Relaxed structures from a DFT study of Ag on Cd's site next to a vacancy of Te in CdTe (F-43m)

They can include metastable forms, forms that only their symmetry keeps from distorting, and reference structures, such as a clean host or a free molecule. Many lattices were held, and may come from another functional. Learned potentials proposed many of the starting structures, and made any amorphous part.

A supercell with the defect (1 Ag, 107 Cd and 107 Te atoms, charge +1), relaxed in r2SCAN:
215
Lattice="0 0 19.6721 0 19.6724 0 -19.6724 0 0" pbc="T T T"
Cd -16.408 3.265 0.042
Cd -0.014 13.057 0.013
Cd -6.618 19.66 0.013
Te -11.484 1.647 1.636
Te -4.952 1.695 1.58
Te -14.746 4.926 1.64
Te -8.219 4.939 1.627
Te -1.64 4.943 1.641
Te -18.025 8.189 1.637
Te -11.476 8.196 1.637
Te -4.924 8.196 1.641
Te -1.636 11.428 1.636
Te -14.734 11.453 1.627
Te -8.21 11.462 1.649
Te -17.978 14.72 1.58
Te -11.476 14.748 1.641
Te -14.73 18.032 1.641
Te -8.244 18.036 1.636
Te -18.042 1.631 1.666
Te -4.942 14.731 1.674
Cd -16.339 0.05 3.233
Cd -19.623 3.334 3.235
Cd -9.865 0.024 3.292
Cd -13.115 3.294 3.281
Cd -6.598 3.323 3.272
Cd -16.379 6.558 3.281
Cd -9.847 6.57 3.287
Cd -3.285 6.567 3.284
Cd -19.649 9.809 3.293
Cd -13.103 9.826 3.287
Cd -6.559 9.83 3.281
Cd -16.35 13.075 3.272
Cd -9.843 13.113 3.281
Cd -3.258 13.052 3.257
Cd -13.106 16.388 3.284
Cd -6.623 16.415 3.258
Cd -3.674 0.436 3.675
Cd -19.238 15.999 3.674
Te -14.735 1.646 4.934
Te -8.192 1.642 4.917
Te -18.025 4.938 4.935
Te -11.472 4.922 4.923
Te -4.918 4.915 4.918
Te -14.75 8.2 4.923
Te -8.195 8.199 4.921
Te -1.641 8.196 4.924
Te -18.03 11.48 4.917
Te -11.473 11.477 4.922
Te -4.918 11.478 4.917
Te -1.674 14.729 4.942
Te -14.757 14.754 4.918
Te -8.195 14.754 4.918
Te -11.476 18.032 4.924
Te -4.942 17.998 4.942
Te -1.58 1.694 4.954
Te -17.978 18.092 4.954
Cd -13.102 0.007 6.568
Cd -6.596 0.003 6.594
Cd -16.385 3.288 6.556
Cd -9.836 3.287 6.562
Cd -3.272 3.324 6.599
Cd -19.666 6.571 6.568
Cd -13.113 6.559 6.564
Cd -6.56 6.558 6.56
Cd -16.386 9.837 6.562
Cd -9.836 9.837 6.561
Cd -3.282 9.83 6.559
Cd -19.669 13.077 6.595
Cd -13.115 13.112 6.559
Cd -6.558 13.114 6.558
Cd -16.349 16.4 6.598
Cd -9.843 16.391 6.559
Cd -3.257 16.415 6.62
Cd -0.013 19.66 6.618
Te -18.026 1.645 8.2
Te -11.47 1.647 8.202
Te -4.917 1.642 8.192
Te -14.752 4.92 8.201
Te -8.197 4.922 8.197
Te -1.626 4.939 8.22
Te -18.024 8.202 8.202
Te -11.473 8.199 8.198
Te -4.921 8.199 8.195
Te -14.749 11.475 8.197
Te -8.193 11.479 8.193
Te -1.649 11.461 8.211
Te -18.03 14.755 8.192
Te -11.473 14.75 8.195
Te -4.917 14.755 8.194
Te -14.733 18.045 8.219
Te -8.21 18.023 8.211
Te -1.636 18.036 8.245
Cd -16.389 0.007 9.849
Cd -9.845 0.008 9.844
Cd -19.665 3.283 9.85
Cd -13.116 3.283 9.842
Cd -6.563 3.287 9.835
Cd -16.389 6.557 9.842
Cd -9.839 6.56 9.839
Cd -3.288 6.571 9.847
Cd -19.664 9.828 9.844
Cd -13.112 9.834 9.838
Cd -6.561 9.837 9.836
Cd -16.386 13.11 9.835
Cd -9.836 13.111 9.836
Cd -3.282 13.114 9.842
Cd -13.103 16.384 9.846
Cd -6.559 16.391 9.842
Cd -3.294 0.024 9.864
Cd -19.649 16.379 9.863
Te -14.754 1.646 11.482
Te -8.202 1.648 11.47
Te -1.637 1.647 11.483
Te -18.026 4.918 11.482
Te -11.476 4.921 11.476
Te -4.923 4.922 11.472
Te -14.75 8.196 11.476
Te -8.197 8.199 11.473
Te -1.637 8.197 11.476
Te -18.024 11.47 11.47
Te -11.473 11.474 11.473
Te -4.921 11.477 11.474
Te -14.75 14.748 11.472
Te -1.64 14.748 11.476
Te -8.195 14.751 11.473
Te -18.024 18.035 11.483
Te -11.476 18.035 11.475
Te -4.924 18.032 11.476
Cd -19.654 0.018 13.118
Cd -13.113 0.005 13.113
Cd -6.57 0.007 13.1
Cd -16.401 3.272 13.133
Cd -9.843 3.284 13.116
Cd -3.282 3.294 13.113
Cd -19.668 6.56 13.114
Cd -13.118 6.555 13.118
Cd -6.564 6.559 13.113
Cd -16.389 9.83 13.116
Cd -9.838 9.834 13.113
Cd -3.288 9.827 13.103
Cd -19.666 13.104 13.101
Cd -13.113 13.108 13.113
Cd -6.56 13.113 13.114
Cd -16.378 16.391 13.113
Cd -9.847 16.385 13.102
Cd -3.284 16.389 13.105
Te -4.935 1.647 14.733
Te -1.64 4.927 14.745
Te -1.627 11.453 14.735
Te -18.025 14.737 14.734
Te -11.472 14.748 14.75
Te -14.745 18.032 14.745
Te -8.22 18.046 14.733
Te -1.64 18.032 14.729
Te -18.034 1.638 14.777
Te -11.482 1.647 14.755
Te -14.755 4.917 14.755
Te -8.2 4.92 14.752
Te -18.026 8.191 14.756
Te -11.475 8.197 14.751
Te -4.923 8.201 14.75
Te -14.752 11.471 14.753
Te -8.196 11.476 14.75
Te -4.917 14.755 14.758
Cd -3.234 0.051 16.337
Cd -19.621 16.439 16.337
Cd -6.599 16.401 16.348
Cd -9.85 0.008 16.39
Cd -13.134 3.271 16.401
Cd -6.557 3.287 16.385
Cd -0.042 3.267 16.405
Cd -16.402 6.539 16.402
Cd -9.842 6.557 16.389
Cd -3.282 6.558 16.378
Cd -19.665 9.823 16.39
Cd -13.116 9.83 16.389
Cd -6.562 9.838 16.386
Cd -16.386 13.115 16.385
Cd -9.836 13.11 16.386
Cd -3.271 13.076 16.35
Cd -13.115 16.391 16.378
Cd -16.406 19.632 16.404
Te -14.778 1.638 18.035
Te -8.2 1.645 18.027
Te -1.667 1.634 18.038
Te -18.035 4.894 18.035
Te -11.481 4.918 18.026
Te -4.935 4.938 18.025
Te -14.755 8.191 18.026
Te -8.201 8.203 18.025
Te -1.637 8.189 18.025
Te -18.028 11.473 18.028
Te -11.47 11.47 18.025
Te -4.916 11.481 18.03
Te -14.735 14.737 18.026
Te -1.579 14.722 17.979
Te -8.192 14.756 18.03
Te -18.039 18.007 18.038
Te -11.483 18.036 18.025
Te -4.953 18.093 17.977
Cd -3.674 16.001 19.237
Ag -19.299 0.374 19.295
Cd -3.234 3.335 19.621
Cd -3.294 9.809 19.648
Cd -16.338 16.439 19.621
Cd -9.865 16.379 19.648
Cd -13.121 0.017 19.654
Cd -9.85 3.283 19.665
Cd -19.655 6.553 19.655
Cd -13.114 6.559 19.667
Cd -6.569 6.571 19.665
Cd -16.391 9.823 19.664
Cd -9.845 9.828 19.664
Cd -13.101 13.104 19.666
Cd -6.596 13.078 19.669
